Computed values

Pd4Au [Immm, No. 71], (0 1 7) face; r²SCAN; WF: 5.13 eV